First-principles data

Compound, System, Method, Remark, Result
amorphous 1:4:1 indium-gallium-zinc oxide, "In atom (bonded to 6 O at 2.08 to 2.39 Å), pristine, quenched model 8", LAK on r2SCAN geometries, "such values missed their lab check, which had only other elements; a learned potential made the glass; the sign means little, as η is near 1", ¹¹⁵In NQCC (C_Q) -181 MHz
amorphous In-Ga-Zn oxide (In:Ga:Zn = 5:1:6), "In atom (with a share of the trapped electrons; neighbours O at 2.14, 2.15 and 2.20 Å; nearest metal Ga at 2.77 Å; 1.7 Å from the defect) at an O vacancy holding one H (charge -1; as H on metal; the missing O was bonded to 2 In and 1 Ga; nearest metals Ga at 1.6 Å, In at 1.7 Å, In at 2.4 Å, Zn at 3.3 Å and Zn at 3.7 Å)", HSE06 on r2SCAN geometries, "such values missed their lab check, which had only other elements; a learned potential made the glass; it may ionize in a larger cell; metals trap two of the electrons, and in HSE06 such forms are almost never as stable as charge +1", ¹¹⁵In NQCC (C_Q) 325 MHz; EFG tensor asymmetry 0.51